{"compound": "bulk ZnO (P63mc) in which rhenium occupies 2.78% of the zinc positions (impurity density 1.2×10²¹ cm⁻³)", "system": "periodic neutral doping, host r2SCAN lattice, site symmetry 1, without spin-orbit coupling", "method": "LAK on r²SCAN geometries", "remark": "not checked against measurements; another form is close in energy, and other methods may prefer it", "calculated mean energy of the lowest majority-spin Re d gap level relative to the VBM [eV]": 0.19, "calculated bottom of the lowest majority-spin Re d level in the gap (above the valence band edge) [eV]": 0.17, "calculated top of the lowest Re d in-gap level, majority spin, above the VBM [eV]": 0.20, "occupancy of the lowest-lying majority-spin Re d gap state [%]": 100, "share on Re of the lowest majority-spin Re d level in the gap [%]": 59}